DFT results

[DFT-LDA] In2ScAlAs4(11-20) surface (P3m1), 8.4 Å film (remark: doubtful: it includes the strain energy of another functional's geometry): surface energy σ = 0.7 J/m²